DFT results

Ti2SSeTe2 (P3m1), -2.4% biaxial strain in the (0001) plane | OFR2 | computed band gap: 0.00 eV
Al4NP2Sb (P3m1, #156) | PET-OMat-S (machine-learned potential) | shear modulus (Hill average): 24.43 GPa | Young's modulus (Hill average): 66.36 GPa | elastic constant C11: 97.47 GPa | elastic constant C12: 69.50 GPa | elastic constant C13: 53.27 GPa | elastic constant C33: 165.1 GPa